a model fitted to full electron-phonon transport (PBEsol, on bands fitted to HSE06's, with spin-orbit coupling) gives rhombohedral GaSiAsSe (R3m, #160) (carriers: holes) a peak directionally averaged thermoelectric power factor for holes, predicted by a model fit to full matrix elements of 13 μW/(cm K²).
a model fitted to full electron-phonon transport (PBEsol, on bands fitted to HSE06's, with spin-orbit coupling) predicts that Rb4Au3Br (P4/mmm) has a peak directionally averaged thermoelectric power factor for holes, predicted by a model fit to full matrix elements of 2.6 μW/(cm K²).
a model fitted to full electron-phonon transport (PBEsol, on bands fitted to HSE06's, with spin-orbit coupling) predicts that CuAlTe2 (I-42d) has a peak directionally averaged thermoelectric power factor for holes, predicted by a model fit to full matrix elements of 20 μW/(cm K²).
a model fitted to full electron-phonon transport (PBEsol, on bands fitted to HSE06's, with spin-orbit coupling) predicts that wurtzite BeTe (P63mc) has a peak directionally averaged thermoelectric power factor for holes, predicted by a model fit to full matrix elements of 19 μW/(cm K²).
a model fitted to full electron-phonon transport (PBEsol, on bands fitted to HSE06's, with spin-orbit coupling) gives 3C-SiC (F-43m) (carriers: holes) a peak directionally averaged thermoelectric power factor for holes, predicted by a model fit to full matrix elements of 110 μW/(cm K²).
a model fitted to full electron-phonon transport (PBEsol, on bands fitted to HSE06's) gives zircon TbVO4 a peak directionally averaged thermoelectric power factor for holes, predicted by a model fit to full matrix elements of 3.1 μW/(cm K²).
a model fitted to full electron-phonon transport (PBEsol, on bands fitted to HSE06's, with spin-orbit coupling) gives orthorhombic ScSbTe3 (Pnma, #62) (remark: not converged) a peak directionally averaged thermoelectric power factor for holes, predicted by a model fit to full matrix elements of 6.7 μW/(cm K²).
a model fitted to full electron-phonon transport (PBEsol, on bands fitted to HSE06's, with spin-orbit coupling) gives tetragonal Hg2GeSe4 (I-42m, #121) (carriers: holes) a peak directionally averaged thermoelectric power factor for holes, predicted by a model fit to full matrix elements of 4.5 μW/(cm K²).